| Compound | Space group | System | Method | Result |
|---|---|---|---|---|
| Hg4PbMg2Se7 | R3m | - | HSE06 | calculated energy gap 0.7 eV |
| C4H5BrN2O | P-1 | under an applied pressure of 2 GPa | HSE12+SOC | calculated energy gap 5.1 eV |
| FeSbO4 | I41md | spins ferromagnetic | r2SCAN | E_f -1.6 eV per atom |
| Al3Zn3Zr2 | Pmmm | (100) biaxial strain, ε = +0.75% | LDA | N(E) within ~0.2 eV of E_F 0.300 states/eV per atom |